revPBE predicts that B2 ScIr has a net spin moment of 0.0 μB per atom. DFT (PBE) predicts that BaNd2CuO5 (P4/mbm) (remark: in its own antiferromagnetic order; 4f moments left out) has a net spin moment of 0.0 μB per atom. rev-vdW-DF2 predicts that CsOs2O6 (Fd-3m) has a net spin moment of 0.0 μB per atom. rev-vdW-DF2 predicts that TiNiSb (F-43m) has a net spin moment of 0.0 μB per atom.